First-principles data

Crystal & System & Theory & Remark & Initial-state In 1s binding-energy shift (relative to its element's mean in the defect-free film) [eV] & Initial-state In 1s binding-energy shift (relative to the same atom without the defect) [eV] \\
\hline
amorphous oxide of In and Ga in the atomic ratio 1:1 & In atom (bonded to 5 O and 1 H; to 6 O without the defect; 1.96 Å from the defect) at interstitial H (charge -1; as H on metal; nearest metals In at 1.9 Å, In at 2.0 Å, Ga at 2.6 Å, In at 2.9 Å and Ga at 3.4 Å) & DFT (r2SCAN) & not checked against measurements; a learned potential made the glass; usually not the lowest form at this charge; includes a lasting rearrangement of the glass; without the cell's charged background, about 0.2 eV higher per unit of positive charge; with the core hole its sign may differ & 0.37 & 0.06 \\
amorphous InGaZnO$_{4}$ generated with a cooling rate of 270 K/ps & In atom (bonded to 6 O; 3.04 Å from the defect) at an O vacancy holding two H (charge 0; as two H on metals; the missing O was bonded to 1 In, 1 Ga and 2 Zn; nearest metals Ga at 1.9 Å, Zn at 2.1 Å, Zn at 3.1 Å, In at 3.3 Å and In at 3.4 Å) & DFT (r2SCAN) & not checked against measurements; a learned potential made the glass; includes a lasting rearrangement of the glass; with the core hole its sign may differ & -0.07 & -0.09 \\
amorphous In-Ga oxide (In:Ga = 1:2) & In atom (bonded to 6 O; to 5 O without the defect; 4.00 Å from the defect) at interstitial H (charge -1; as a hydroxyl; nearest metals In at 2.6 Å, In at 2.8 Å, Ga at 2.9 Å, Ga at 3.0 Å and Ga at 3.4 Å) & DFT (r2SCAN) & not checked against measurements; a learned potential made the glass; metals trap two of the electrons, and in HSE06 such forms are almost never as stable as charge +1; without the cell's charged background, about 0.2 eV higher per unit of positive charge; with the core hole its sign may differ & 0.08 & -0.35 \\
amorphous In-Zn oxide (In:Zn = 1:1) & In atom (neighbours O at 2.02, 2.12, 2.13, 2.17 and 2.23 Å; nearest metal In at 3.22 Å; 2.8 Å from the defect) at interstitial H (charge +1; as a hydroxyl; nearest metals In at 2.6 Å, In at 2.6 Å, In at 2.7 Å, In at 2.8 Å and In at 2.8 Å) & DFT (r2SCAN) & not checked against measurements; a learned potential made the glass; includes a lasting rearrangement of the glass; without the cell's charged background, about 0.2 eV higher per unit of positive charge; with the core hole its sign may differ & 0.18 & -0.38 \\